Simulation summary

H-passivated diamond(001) (2×1), neutral Al atom on C's site, surface cell area 1.01 nm² / HSE06-D3(BJ)//r2SCAN+rVV10 (remark: r2SCAN+rVV10 missed its lab check; includes a rearrangement of the surface) / segregation energy from the ninth atomic layer to the top atomic layer (negative if favourable) -5.16 eV / segregation energy from the ninth atomic layer to the third atomic layer (under a dimer row) (negative if favourable) -0.58 eV